DFT results

| Formula | Space group | Functional | Result |
|---|---|---|---|
| manganese tin fluoride (MnSn$_2$F$_6$) | C2/c | r²SCAN+U | ΔH$_f$ -2.55 eV per atom |
| GdIr$_4$Zn intermetallic | P$\bar{6}$m2 | r2SCAN | highest magnetic moment on any atom 7.04 Bohr magnetons; μ$_{0M}$ 0.78 T; spin polarization ratio at the Fermi energy (absolute value) 5 %; energetic preference for ferromagnetism over the lowest-lying alternative ordering 5 meV per magnetic atom |